Calculated properties

[WC] AlBiS2 in P2/c: DOS near EF (about ±0.2 eV) = 0.101 states/eV per atom